Computed values

| Compound | Space group | Functional | Result |
|---|---|---|---|
| rhombohedral SbI3 | R-3, No. 148 | r²SCAN+rVV10 | root-mean-square displacement of Sb along one axis at 0 K 0.047 Å; root-mean-square displacement of I along one axis at 0 K 0.050 Å |
| ZnAs2O4 | P21/c | r²SCAN+rVV10 | root-mean-square displacement of Zn along one axis at 0 K 0.046 Å; root-mean-square displacement of As along one axis at 0 K 0.041 Å; root-mean-square displacement of O along one axis at 0 K 0.062 Å |
| SrGe2O5 | P-1, No. 2 | r2SCAN meta-GGA | root-mean-square displacement of Sr along one axis at 0 K 0.039 Å; root-mean-square displacement of Ge along one axis at 0 K 0.034 Å; root-mean-square displacement of O along one axis at 0 K 0.054 Å |
| Y2PtN2 | I4/mmm | r2SCAN meta-GGA | root-mean-square displacement of Y along one axis at 0 K 0.034 Å; root-mean-square displacement of Pt along one axis at 0 K 0.032 Å; root-mean-square displacement of N along one axis at 0 K 0.053 Å |
| ZrTaP3O12 | R3c, No. 161 | r2SCAN meta-GGA | root-mean-square displacement of Zr along one axis at 0 K 0.033 Å; root-mean-square displacement of Ta along one axis at 0 K 0.027 Å; root-mean-square displacement of P along one axis at 0 K 0.040 Å; root-mean-square displacement of O along one axis at 0 K 0.063 Å |
| antiperovskite AlGd3C | - | r2SCAN meta-GGA | root-mean-square displacement of Gd along one axis at 0 K 0.037 Å; root-mean-square displacement of Al along one axis at 0 K 0.061 Å; root-mean-square displacement of C along one axis at 0 K 0.062 Å |
| Ag2FeScO4 | P-3m1 | r²SCAN+U | root-mean-square displacement of Ag along one axis at 0 K 0.043 Å; root-mean-square displacement of Fe along one axis at 0 K 0.041 Å; root-mean-square displacement of Sc along one axis at 0 K 0.041 Å; root-mean-square displacement of O along one axis at 0 K 0.054 Å |
| CrMn3S6 | R-3, No. 148 | r2SCAN meta-GGA | root-mean-square displacement of Mn along one axis at 0 K 0.046 Å; root-mean-square displacement of Cr along one axis at 0 K 0.046 Å; root-mean-square displacement of S along one axis at 0 K 0.054 Å |
| Ga2SiSe | I-42d | r2SCAN meta-GGA | root-mean-square displacement of Ga along one axis at 0 K 0.046 Å; root-mean-square displacement of Si along one axis at 0 K 0.050 Å; root-mean-square displacement of Se along one axis at 0 K 0.042 Å |
| V2O3F | Imma, No. 74 | r²SCAN+U | root-mean-square displacement of V along one axis at 0 K 0.037 Å; root-mean-square displacement of O along one axis at 0 K 0.054 Å; root-mean-square displacement of F along one axis at 0 K 0.057 Å |
| CrScN2 | R-3m, No. 166 | r2SCAN meta-GGA | root-mean-square displacement of Sc along one axis at 0 K 0.037 Å; root-mean-square displacement of Cr along one axis at 0 K 0.036 Å; root-mean-square displacement of N along one axis at 0 K 0.049 Å |
| Y2B3C2 | Cmmm, No. 65 | r2SCAN meta-GGA | root-mean-square displacement of Y along one axis at 0 K 0.035 Å; root-mean-square displacement of B along one axis at 0 K 0.059 Å; root-mean-square displacement of C along one axis at 0 K 0.054 Å |
| BaSrMgSb2 | Cmc21 | r²SCAN+rVV10 | root-mean-square displacement of Ba along one axis at 0 K 0.044 Å; root-mean-square displacement of Sr along one axis at 0 K 0.045 Å; root-mean-square displacement of Mg along one axis at 0 K 0.062 Å; root-mean-square displacement of Sb along one axis at 0 K 0.041 Å |
| C8H10CoN4O6S2 | P-1 | r²SCAN+rVV10 | root-mean-square displacement of Co along one axis at 0 K 0.050 Å; root-mean-square displacement of C along one axis at 0 K 0.058 Å; root-mean-square displacement of O along one axis at 0 K 0.070 Å; root-mean-square displacement of N along one axis at 0 K 0.062 Å; root-mean-square displacement of H along one axis at 0 K 0.131 Å; root-mean-square displacement of S along one axis at 0 K 0.058 Å |
| CrCs2O4 | Pnma, No. 62 | r2SCAN meta-GGA | root-mean-square displacement of Cs along one axis at 0 K 0.049 Å; root-mean-square displacement of Cr along one axis at 0 K 0.046 Å; root-mean-square displacement of O along one axis at 0 K 0.076 Å |
| In2CaO4 | Fd-3m, No. 227 | r2SCAN meta-GGA | root-mean-square displacement of Ca along one axis at 0 K 0.046 Å; root-mean-square displacement of In along one axis at 0 K 0.034 Å; root-mean-square displacement of O along one axis at 0 K 0.055 Å |
| MnCuCaTe3 | P21/m, No. 11 | r²SCAN+rVV10 | root-mean-square displacement of Ca along one axis at 0 K 0.060 Å; root-mean-square displacement of Cu along one axis at 0 K 0.052 Å; root-mean-square displacement of Mn along one axis at 0 K 0.052 Å; root-mean-square displacement of Te along one axis at 0 K 0.042 Å |
| Ti2Ni2GaBi | I-42d | r2SCAN meta-GGA | root-mean-square displacement of Ti along one axis at 0 K 0.042 Å; root-mean-square displacement of Ni along one axis at 0 K 0.039 Å; root-mean-square displacement of Ga along one axis at 0 K 0.040 Å; root-mean-square displacement of Bi along one axis at 0 K 0.029 Å |
| LaSiBO5 stillwellite | P31, No. 144 | r2SCAN meta-GGA | root-mean-square displacement of La along one axis at 0 K 0.033 Å; root-mean-square displacement of Si along one axis at 0 K 0.040 Å; root-mean-square displacement of B along one axis at 0 K 0.050 Å; root-mean-square displacement of O along one axis at 0 K 0.056 Å |
| La3NS3 | Pnma | r2SCAN meta-GGA | root-mean-square displacement of La along one axis at 0 K 0.036 Å; root-mean-square displacement of N along one axis at 0 K 0.059 Å; root-mean-square displacement of S along one axis at 0 K 0.054 Å |
| CsSCN | Pnma | r²SCAN+rVV10 | root-mean-square displacement of Cs along one axis at 0 K 0.053 Å; root-mean-square displacement of C along one axis at 0 K 0.072 Å; root-mean-square displacement of N along one axis at 0 K 0.084 Å; root-mean-square displacement of S along one axis at 0 K 0.075 Å |
| CuGePS | R3m, No. 160 | r2SCAN meta-GGA | root-mean-square displacement of Cu along one axis at 0 K 0.049 Å; root-mean-square displacement of Ge along one axis at 0 K 0.040 Å; root-mean-square displacement of P along one axis at 0 K 0.047 Å; root-mean-square displacement of S along one axis at 0 K 0.049 Å |
| schafarzikite-type MgSb2O4 | - | r2SCAN meta-GGA | root-mean-square displacement of Mg along one axis at 0 K 0.050 Å; root-mean-square displacement of Sb along one axis at 0 K 0.037 Å; root-mean-square displacement of O along one axis at 0 K 0.060 Å |
| Mg2SrO3 | Immm, No. 71 | r2SCAN meta-GGA | root-mean-square displacement of Sr along one axis at 0 K 0.040 Å; root-mean-square displacement of Mg along one axis at 0 K 0.047 Å; root-mean-square displacement of O along one axis at 0 K 0.056 Å |
| Ag6V2O13As2 | C2/c, No. 15 | r2SCAN meta-GGA | root-mean-square displacement of Ag along one axis at 0 K 0.052 Å; root-mean-square displacement of V along one axis at 0 K 0.043 Å; root-mean-square displacement of As along one axis at 0 K 0.039 Å; root-mean-square displacement of O along one axis at 0 K 0.064 Å |
| InPdY | P-62m, No. 189 | r2SCAN meta-GGA | root-mean-square displacement of Y along one axis at 0 K 0.042 Å; root-mean-square displacement of Pd along one axis at 0 K 0.041 Å; root-mean-square displacement of In along one axis at 0 K 0.039 Å |
| Ba3SeS2 | Immm, No. 71 | r²SCAN+rVV10 | root-mean-square displacement of Ba along one axis at 0 K 0.040 Å; root-mean-square displacement of Se along one axis at 0 K 0.046 Å; root-mean-square displacement of S along one axis at 0 K 0.058 Å |
| double perovskite IrMgSm2O6 | - | r2SCAN meta-GGA | root-mean-square displacement of Sm along one axis at 0 K 0.032 Å; root-mean-square displacement of Mg along one axis at 0 K 0.047 Å; root-mean-square displacement of Ir along one axis at 0 K 0.025 Å; root-mean-square displacement of O along one axis at 0 K 0.055 Å |
| AgCd2AlTe4 | I-42m | r²SCAN+rVV10 | root-mean-square displacement of Ag along one axis at 0 K 0.054 Å; root-mean-square displacement of Cd along one axis at 0 K 0.049 Å; root-mean-square displacement of Al along one axis at 0 K 0.055 Å; root-mean-square displacement of Te along one axis at 0 K 0.042 Å |
| Ga2Ru | Fddd, No. 70 | r2SCAN meta-GGA | root-mean-square displacement of Ru along one axis at 0 K 0.032 Å; root-mean-square displacement of Ga along one axis at 0 K 0.039 Å |
| Bi2Ni | C2/m, No. 12 | r²SCAN+rVV10 | root-mean-square displacement of Ni along one axis at 0 K 0.047 Å; root-mean-square displacement of Bi along one axis at 0 K 0.036 Å |
| beta-Na2S2 | - | r2SCAN meta-GGA | root-mean-square displacement of Na along one axis at 0 K 0.073 Å; root-mean-square displacement of S along one axis at 0 K 0.061 Å |